Computed values

| Crystal | Symmetry | Theory | Result |
|---|---|---|---|
| YNbFe10 | Pmmm | r2SCAN meta-GGA | Fe–Fe nearest-neighbor distance 2.42 Å; minimum Nb–Fe interatomic distance 2.76 Å; minimum Y–Fe interatomic distance 2.90 Å |
| TaCoRh₂ | P4/mmm | r2SCAN meta-GGA | saturation magnetisation μ_0M_s 0.34 T; spin polarization P at the Fermi energy -63 % |